Simulation summary

DFT-LDA gives the (100) surface of InGa2Al3P6 [C2] (17.6 Å film) (remark: doubtful: it includes the strain energy of another functional's geometry) a surface energy σ of 1.02 J m⁻². DFT-LDA predicts that the (001) surface of CsAgTeS3 [P21/c] (8.2 Å film) (remark: doubtful: it includes the strain energy of another functional's geometry) has a surface energy σ of 0.36 J m⁻². hybrid DFT (HSE06) gives the Pt$_{6}$Ni$_{5}$Al (100) surface [No. 12] (12.9 Å film) (remark: doubtful: it includes the strain energy of another functional's geometry) a surface energy σ of 1.49 J m⁻². DFT (PBEsol) predicts that the V$_{2}$Se$_{3}$ (010) surface [No. 8] (20.6 Å film) has a surface energy σ of 0.39 J m⁻². DFT (r2SCAN) predicts that the (100) surface of BeAg2SnTe4 [I-42m] (12.1 Å film) has a surface energy σ of 0.46 J m⁻². r2SCAN+D3(BJ)-ATM predicts that the LaTaN$_{2}$O (010) surface [No. 11] (3.9 Å film) has a surface energy σ of 1.03 J m⁻². DFT (r2SCAN) predicts that the La$_{2}$IrAg (11-20) surface [No. 166] (6.3 Å film) (remark: doubtful: the cells may differ in a second way, such as a distortion that only some of them made, so their differences needn't come from the stated change) has a surface energy σ of 0.98 J m⁻². hybrid DFT (HSE06) gives the Nb$_{6}$Mo (100) surface [No. 12] (15.3 Å film) (remark: doubtful: it includes the strain energy of another functional's geometry) a surface energy σ of 2.46 J m⁻².